Computed values

1. clean Mo(110) surface, N atom (bonded to 2 C and Si, and to Mo of the surface) of intact adsorbed SiH3(NEt2), coverage 0.89 per nm²: RPBE ΔSCF on r²SCAN+rVV10 geometries (remark: its lab check passed, but had no case like this; at best metastable, as a reacted form is lower) N 1s core-level binding energy relative to E_F (calibrated against one experimental peak) 398.71 eV
2. silanol-terminated SiO₂ (α-cristobalite, (101) face) with 4.9 single ≡Si–OH sites per nm², N atom (in C8H23N4Ta; bonded to 2 C and Ta; accepting an H bond from O; one of 3 alike) of the adsorbed product of the step O-Ta(NMe2)4* + H → O-Ta(NMe2)3(NMeCH2)* + H2 (earlier: Ta(NMe2)5 binds at O-H and loses NMe2 as HNMe2), coverage 0.61 per nm²: PBEsol ΔSCF on r²SCAN+rVV10 geometries (remark: its lab check passed, but had no case like this; the product may have lower forms) E_B(N 1s) (adsorbate-free surface E_vac = 0, calibrated to one experimental line) 403.68 eV
3. hydroxylated MgO(111), with 13.1 bridging OH per nm², N atom (bonded to 2 C and Hf; accepting an H bond from O; one of 3 alike) of intact adsorbed Hf(NMe2)4, coverage 1.09 per nm²: r²SCAN ΔSCF on r²SCAN+rVV10 geometries (remark: its lab check passed, but had no case like this) E_B(N 1s) (adsorbate-free surface E_vac = 0, calibrated to one experimental line) 401.12 eV
4. clean Ir(111) surface, N atom (in C4H12N2Si; bonded to 2 C and Si, and to Ir of the surface) of reacted SiH2(NMe2)2 (split into C4H12N2Si (on Ir) and 2 × H (on Ir)), coverage 0.98 per nm²: PBEsol ΔSCF on r²SCAN+rVV10 geometries (remark: its lab check passed, but had no case like this; other products may be lower) N 1s core-level binding energy relative to E_F (calibrated against one experimental peak) 399.08 eV
5. AlN (101̄0) face with all top aluminum sites singly occupied by NH₂ and all top nitrogen sites singly occupied by hydrogen, surface N atom (bonded to 2 H and Al, and to Mo of the adsorbate; 0.1 Å above the adsorbate-free surface's top heavy atom) beside intact adsorbed MoO2Cl2, coverage 1.08 per nm²: HSE06 ΔSCF on r²SCAN+rVV10 geometries (remark: its lab check passed, but had no case like this) E_B(N 1s) (adsorbate-free surface E_vac = 0, calibrated to one experimental line) 402.26 eV, E_B(N 1s) − E_B(substrate N 1s) 1.32 eV
6. amorphous Al₂O₃ bearing 7.2 OH groups per square nanometer, N atom (bonded to 2 C and Zr, and to Al of the surface) of intact adsorbed Zr(NMe2)4, coverage 0.45 per nm²: PBEsol ΔSCF on r²SCAN+rVV10 geometries (remark: its lab check passed, but had no case like this; one small patch, and a learned potential made the glass; the surface is metastable, as it has a lower form; at best metastable, as a reacted form is lower) E_B(N 1s) (adsorbate-free surface E_vac = 0, calibrated to one experimental line) 403.42 eV
7. bare (0001)-oriented β-Si₃N₄ surface, surface N atom (bonded to 2 Si, and to Al of the adsorbate; 0.2 Å below the adsorbate-free surface's top heavy atom) beside intact adsorbed AlEt3, coverage 0.67 per nm²: r²SCAN ΔSCF on r²SCAN+rVV10 geometries (remark: its lab check passed, but had no case like this; the surface is metastable, as it has a lower form; at best metastable, as a reacted form is lower) E_B(N 1s) (adsorbate-free surface E_vac = 0, calibrated to one experimental line) 402.98 eV, E_B(N 1s) − E_B(substrate N 1s) 0.35 eV, initial-state contribution to the N 1s core-level shift relative to the substrate peak 0.35 eV, final-state term of ΔE_B(N 1s) relative to the substrate peak 0.00 eV
8. a-HfO₂ between two TiN(001) contacts, added N atom (bonded to 3 Hf at 2.01 to 2.21 Å and 1 Ti at 2.37 Å; 2.4 Å into the amorphous HfO2 from the electrode's outer plane) at N on O's site (2.4 Å into the amorphous HfO2 from the electrode's outer plane) in a stack: LAK ΔSCF on r²SCAN geometries (remark: atoms' shifts narrowly missed their lab check; one small model of the interface; the stack has a lower, rebuilt form; includes a wider rearrangement of the stack) N 1s BE (vs. E_F, calibrated to one measured line) 396.44 eV, N 1s core-level shift (CLS) referenced to the mean binding energy within the electrode in the absence of the defect -0.62 eV